Within TPSS, Mg2CuO2Cl2 (I4/mmm) is found to have a near-Fermi-level density of states (DOS, window half-width ≈ 0.2 eV) of 0.125 states/eV per atom.
Within PET-OMat-S (machine-learned potential), AlGa$_{3}$N$_{4}$ (P3m1) ((10$\bar{1}$0) plane strained biaxially by +2.4%, remaining dimensions unchanged) is found to have an elastic strain energy of 16.72 meV/atom and an average in-plane stress (tensile positive) of 9.263 GPa.